A Zn atom (bonded to 5 O; to 4 O without the defect; 3.49 Å from the defect) at an O vacancy holding one H (charge -1; as H on metal; the missing O was bonded to 1 In and 2 Ga; nearest metals Ga at 1.7 Å, Ga at 1.8 Å, In at 2.5 Å, Ga at 3.4 Å and Zn at 3.4 Å) in amorphous phase of InGaZnO₄ (270 K/ps quench) was studied in LAK on r2SCAN geometries (remark: such values missed their lab check; a learned potential made the glass; metals trap two of the electrons, and in HSE06 such forms are almost never as stable as charge +1; includes a lasting rearrangement of the glass), where its ⁶⁷Zn NQCC (C_Q) equals 20.4 MHz.